First-principles data

At the HSE level, AgCu₂PTe₄ [I-42m] shows a V/N of 27.3 Å³/atom. According to HSE, Fe₂CoSi [C2/m] (remark: doubtful) has a V/N of 12.2 Å³/atom. At the GGA-PBEsol level, Al₂B₄N₃P₃ [C222] (remark: without LO-TO splitting) shows a top zone-centre optical mode of 895 cm-1. At the r²SCAN level, GaAl₄As₄Sb [Imm2] shows an E_f of -0.50 eV atom⁻¹. At the r²SCAN level, NbMnRuIr [F-43m] (+0.5% biaxial strain in the (111) plane) shows a magnetic moment per atom of 1.22 μ_B/atom. At the AM05+SOC level, Ni₄SnSiO₈ [F-43m] shows a theoretical energy band gap of 0.29 eV. According to HSE, CsKH₂I₄ [I422] (at 2 GPa) has a lowest zone-centre optic mode frequency (negative when imaginary) of 15.59 cm-1. According to r²SCAN, SrAg₅Cd [I-4m2] has a density of states N(E) averaged over approximately EF ± 0.2 eV of 0.387 states/eV per atom.